Calculated properties

Crystal & Symmetry & Case & Functional & Remark & Result \\
\hline
β-silicon nitride & P6$_3$/m & aluminum–hydrogen defect pair (Al$_{Si}$–H$_{i}$), net spin 0 μB at charge 0 and 1 μB at charge -1, in a metastable form at charge -1 & HISS & one charge is never the lowest (negative U) & mass-weighted atomic displacement between the relaxed 0 and -1 charge states 2.03 amu^½ Å; maximum atomic displacement between charge states 0 and -1 0.19 Å \\
zinc-blende Si$_{0.5}$Ge$_{0.5}$ & F$\bar{4}$3m & copper interstitial defect (Cu$_{i}$), an ordered alloy, net spin 0 μB at charge +1 and 1 μB at charge 0 & HSE06 hybrid DFT & - & mass-weighted atomic displacement between the relaxed +1 and 0 charge states 0.38 amu^½ Å; maximum atomic displacement between charge states +1 and 0 0.02 Å \\
monoclinic hafnium oxide & P2$_1$/c & barium–fluorine defect pair (Ba$_{Hf}$–F$_{O}$), on the O site with 3 Hf neighbours at a mean 2.08 Å, net spin 1 μB at charge +2 and 0 μB at charge +1 & HSE06 hybrid DFT & - & mass-weighted atomic displacement between the relaxed +2 and +1 charge states 3.62 amu^½ Å; maximum atomic displacement between charge states +2 and +1 0.21 Å \\
silicon & - & bismuth–antimony defect pair (Bi$_{Si}$–Sb$_{Si}$), net spin 1 μB at charge +1 and 0 μB at charge 0 & DD-r2SCAN & it has rearranged away from the named sites; the pair isn't bound at some charges & mass-weighted atomic displacement between the relaxed +1 and 0 charge states 10.30 amu^½ Å; maximum atomic displacement between charge states +1 and 0 0.73 Å \\
4H-silicon carbide & - & arsenic dopant on a silicon site neighboring a vanadium dopant on a silicon site, on the hexagonal site of Si and the quasi-cubic site of Si, net spin 1 μB at charge +1 and 2 μB at charge 0 & r2SCAN meta-GGA & - & mass-weighted atomic displacement between the relaxed +1 and 0 charge states 0.62 amu^½ Å; maximum atomic displacement between charge states +1 and 0 0.06 Å \\
alpha-quartz silica & - & germanium–hydrogen defect pair (Ge$_{Si}$–H$_{i}$), net spin 1 μB at charge 0 and 0 μB at charge -1 & r2SCAN meta-GGA & it has rearranged away from the named sites; one charge is never the lowest (negative U) & mass-weighted atomic displacement between the relaxed 0 and -1 charge states 5.29 amu^½ Å; maximum atomic displacement between charge states 0 and -1 0.44 Å \\
alpha-alumina & R$\bar{3}$c & rhenium dopant on an aluminum site (Re$_{Al}$), net spin 1 μB at charge -1 and 0 μB at charge -2 & HISS & - & mass-weighted atomic displacement between the relaxed -1 and -2 charge states 1.63 amu^½ Å; maximum atomic displacement between charge states -1 and -2 0.12 Å \\
aluminum nitride & - & rhenium dopant on an aluminum site (Re$_{Al}$), net spin 1 μB at charge +1 and 0 μB at charge 0 & r2SCAN meta-GGA & - & mass-weighted atomic displacement between the relaxed +1 and 0 charge states 1.99 amu^½ Å; maximum atomic displacement between charge states +1 and 0 0.13 Å \\